compound & symmetry & system & theory & result \\
\hline
orthorhombic Ca$_{6}$Pb$_{5}$ & Ibam & - & a learned potential, on slabs that it relaxed and DFT didn't & area-weighted surface energy of the Wulff shape (MLIP-relaxed slabs, no DFT relaxation) 0.67 J/m2; area fraction of the dominant facet family in the Wulff shape (MLIP-relaxed slabs, no DFT relaxation) 24 %; flatness of the Wulff construction from slabs optimized with a machine-learned interatomic potential and not with DFT 1.236; elongation of the equilibrium crystal shape from slabs relaxed with a machine-learned potential rather than DFT 1.06; Wulff shape sphericity (MLIP-relaxed slabs, no DFT relaxation) 0.96 \\
tetragonal Ti$_{5}$VFe$_{4}$ & P4/mmm & - & a learned potential, on slabs that it relaxed and DFT didn't & area-weighted surface energy of the Wulff shape (MLIP-relaxed slabs, no DFT relaxation) 2.87 J/m2; area fraction of the dominant facet family in the Wulff shape (MLIP-relaxed slabs, no DFT relaxation) 22 %; flatness of the Wulff construction from slabs optimized with a machine-learned interatomic potential and not with DFT 1.07; elongation of the equilibrium crystal shape from slabs relaxed with a machine-learned potential rather than DFT 1; Wulff shape sphericity (MLIP-relaxed slabs, no DFT relaxation) 0.97 \\
tetragonal Ti$_{2}$Ta$_{2}$In & I4/mmm & face: (1 0 5) & a learned potential, on slabs that it relaxed and DFT didn't & area-weighted surface energy of the Wulff shape (MLIP-relaxed slabs, no DFT relaxation) 2.25 J/m2; area fraction of the dominant facet family in the Wulff shape (MLIP-relaxed slabs, no DFT relaxation) 22 %; flatness of the Wulff construction from slabs optimized with a machine-learned interatomic potential and not with DFT 1.188; elongation of the equilibrium crystal shape from slabs relaxed with a machine-learned potential rather than DFT 1; Wulff shape sphericity (MLIP-relaxed slabs, no DFT relaxation) 0.95; area fraction of {105} facets in the Wulff shape (MLIP-relaxed slabs, no DFT relaxation) 8 % \\
monoclinic FeNi$_{15}$Sb$_{4}$ & P2$_{1}$/m & - & a learned potential, on slabs that it relaxed and DFT didn't & area-weighted surface energy of the Wulff shape (MLIP-relaxed slabs, no DFT relaxation) 1.78 J/m2; area fraction of the dominant facet family in the Wulff shape (MLIP-relaxed slabs, no DFT relaxation) 24 %; flatness of the Wulff construction from slabs optimized with a machine-learned interatomic potential and not with DFT 1.02; elongation of the equilibrium crystal shape from slabs relaxed with a machine-learned potential rather than DFT 1.06; Wulff shape sphericity (MLIP-relaxed slabs, no DFT relaxation) 0.93 \\
cubic MgZr$_{3}$Tc$_{2}$ & Fd-3m & - & a learned potential, on slabs that it relaxed and DFT didn't & area-weighted surface energy of the Wulff shape (MLIP-relaxed slabs, no DFT relaxation) 2.03 J/m2; area fraction of the dominant facet family in the Wulff shape (MLIP-relaxed slabs, no DFT relaxation) 29.1 %; flatness of the Wulff construction from slabs optimized with a machine-learned interatomic potential and not with DFT 1; elongation of the equilibrium crystal shape from slabs relaxed with a machine-learned potential rather than DFT 1; Wulff shape sphericity (MLIP-relaxed slabs, no DFT relaxation) 0.98 \\
orthorhombic MnPd$_{2}$ & Pnma & - & a learned potential, on slabs that it relaxed and DFT didn't & area-weighted surface energy of the Wulff shape (MLIP-relaxed slabs, no DFT relaxation) 1.81 J/m2; area fraction of the dominant facet family in the Wulff shape (MLIP-relaxed slabs, no DFT relaxation) 23 %; flatness of the Wulff construction from slabs optimized with a machine-learned interatomic potential and not with DFT 1.001; elongation of the equilibrium crystal shape from slabs relaxed with a machine-learned potential rather than DFT 1; Wulff shape sphericity (MLIP-relaxed slabs, no DFT relaxation) 0.96 \\
monoclinic Mg$_{2}$ZnTe$_{3}$ & Cc & - & a learned potential, on slabs that it relaxed and DFT didn't & area-weighted surface energy of the Wulff shape (MLIP-relaxed slabs, no DFT relaxation) 0.45 J/m2; area fraction of the dominant facet family in the Wulff shape (MLIP-relaxed slabs, no DFT relaxation) 33 %; flatness of the Wulff construction from slabs optimized with a machine-learned interatomic potential and not with DFT 1.03; elongation of the equilibrium crystal shape from slabs relaxed with a machine-learned potential rather than DFT 1.002; Wulff shape sphericity (MLIP-relaxed slabs, no DFT relaxation) 0.90 \\
benitoite-type BaSi$_{4}$O$_{9}$ & - & face: (1 1 2) & a learned potential, on slabs that it relaxed and DFT didn't & area-weighted surface energy of the Wulff shape (MLIP-relaxed slabs, no DFT relaxation) 1.339 J/m2; area fraction of the dominant facet family in the Wulff shape (MLIP-relaxed slabs, no DFT relaxation) 85 %; flatness of the Wulff construction from slabs optimized with a machine-learned interatomic potential and not with DFT 1; elongation of the equilibrium crystal shape from slabs relaxed with a machine-learned potential rather than DFT 1.02; Wulff shape sphericity (MLIP-relaxed slabs, no DFT relaxation) 0.92; area fraction of {112} facets in the Wulff shape (MLIP-relaxed slabs, no DFT relaxation) 85 % \\
orthorhombic La$_{2}$NiPt & Amm2 & - & a learned potential, on slabs that it relaxed and DFT didn't & area-weighted surface energy of the Wulff shape (MLIP-relaxed slabs, no DFT relaxation) 1.139 J/m2; area fraction of the dominant facet family in the Wulff shape (MLIP-relaxed slabs, no DFT relaxation) 40 %; flatness of the Wulff construction from slabs optimized with a machine-learned interatomic potential and not with DFT 1.1; elongation of the equilibrium crystal shape from slabs relaxed with a machine-learned potential rather than DFT 1.06; Wulff shape sphericity (MLIP-relaxed slabs, no DFT relaxation) 0.93 \\
orthorhombic Ca$_{2}$BiO$_{2}$(AsO$_{4}$) & Cmc2$_{1}$ & - & a learned potential, on slabs that it relaxed and DFT didn't & area-weighted surface energy of the Wulff shape (MLIP-relaxed slabs, no DFT relaxation) 0.85 J/m2; area fraction of the dominant facet family in the Wulff shape (MLIP-relaxed slabs, no DFT relaxation) 26 %; flatness of the Wulff construction from slabs optimized with a machine-learned interatomic potential and not with DFT 1.15; elongation of the equilibrium crystal shape from slabs relaxed with a machine-learned potential rather than DFT 1.439; Wulff shape sphericity (MLIP-relaxed slabs, no DFT relaxation) 0.90 \\
NdGaSb2 & I-42d & face: (0 0 1) & a learned potential, on slabs that it relaxed and DFT didn't & area-weighted surface energy of the Wulff shape (MLIP-relaxed slabs, no DFT relaxation) 0.93 J/m2; area fraction of the dominant facet family in the Wulff shape (MLIP-relaxed slabs, no DFT relaxation) 36 %; flatness of the Wulff construction from slabs optimized with a machine-learned interatomic potential and not with DFT 1; elongation of the equilibrium crystal shape from slabs relaxed with a machine-learned potential rather than DFT 1.05; Wulff shape sphericity (MLIP-relaxed slabs, no DFT relaxation) 0.95; area fraction of {001} facets in the Wulff shape (MLIP-relaxed slabs, no DFT relaxation) 4 % \\
Y4Co4Ga & C2/m & - & a learned potential, on slabs that it relaxed and DFT didn't & area-weighted surface energy of the Wulff shape (MLIP-relaxed slabs, no DFT relaxation) 1.51 J/m2; area fraction of the dominant facet family in the Wulff shape (MLIP-relaxed slabs, no DFT relaxation) 15 %; flatness of the Wulff construction from slabs optimized with a machine-learned interatomic potential and not with DFT 1.159; elongation of the equilibrium crystal shape from slabs relaxed with a machine-learned potential rather than DFT 1.05; Wulff shape sphericity (MLIP-relaxed slabs, no DFT relaxation) 0.96 \\